rev-vdW-DF2 run on SbAlCl6 (space group C2/m), +1% biaxial strain in the (010) plane, other dimensions held finished: E_strained − E_unstrained = 0.021 meV per atom, average in-plane stress (tensile positive) = 0.181 GPa
GGA-PBEsol run on BeTe2Zn (space group P-4m2, no. 115), (001) in-plane biaxial strain of +1.5%, no out-of-plane cell relaxation finished: E_strained − E_unstrained = 3.976 meV per atom, average in-plane stress (tensile positive) = 1.732 GPa
SevenNet-0 (machine-learned potential) run on ilmenite-type manganese metagermanate (space group R-3, no. 148), -0.5% (0001) biaxial strain finished: E_strained − E_unstrained = 0.584 meV per atom, average in-plane stress (tensile positive) = -1.702 GPa
PET-OMAD-S (machine-learned potential) run on Cs2InSb (space group P21/m, no. 11), [010] axis strained uniaxially by -1% finished: E_strained − E_unstrained = 0.343 meV per atom, applied uniaxial stress (σ > 0 for tension) = -0.237 GPa
LDA run on lithium hexahydridoplatinate(IV) (space group Fm-3m, no. 225), [110] axis strained uniaxially by +2% finished: E_strained − E_unstrained = 0.542 meV per atom, applied uniaxial stress (σ > 0 for tension) = 1.312 GPa
SOGGA run on Hg3ZnSe4 (space group Amm2), +0.5% biaxial strain in the (100) plane finished: E_strained − E_unstrained = 0.315 meV per atom, average in-plane stress (tensile positive) = 0.411 GPa
r2SCAN+D3(BJ) run on trigonal selenium, [11-20] axis strained uniaxially by +1.5% finished: E_strained − E_unstrained = 0.140 meV per atom, applied uniaxial stress (σ > 0 for tension) = 0.137 GPa
PET-OMAD-S (machine-learned potential) run on δ′-NbN (space group P63/mmc), +2.25% shear strain between [0001] and [1-100] finished: E_strained − E_unstrained = 2.978 meV per atom, shear stress τ = 4.109 GPa
PET-OMat-S+D3(BJ) (machine-learned potential) run on titanium trisulfide (space group P21/m, no. 11), +3.6% shear, axes [100] and [010] finished: E_strained − E_unstrained = 2.407 meV per atom, shear stress τ = 1.203 GPa
PET-OMAD-S (machine-learned potential) run on MoIr2Co (space group Cmcm), +1.5% biaxial strain in the (001) plane, other dimensions held finished: E_strained − E_unstrained = 13.39 meV per atom, average in-plane stress (tensile positive) = 10.43 GPa
rVV10 run on C6Cl4O2 (space group P21/c), +4.5% biaxial strain in the (001) plane finished: E_strained − E_unstrained = 2.786 meV per atom, average in-plane stress (tensile positive) = 0.527 GPa
N12 run on IrIn6O12 (space group R-3), -0.5% uniaxial strain along [0001] finished: E_strained − E_unstrained = 0.227 meV per atom, applied uniaxial stress (σ > 0 for tension) = -0.948 GPa